Simulation summary

* CsPbCl3 [Pm-3m], on the lattice of CsYbCl3: HSE06 calculated bandgap energy 2.24 eV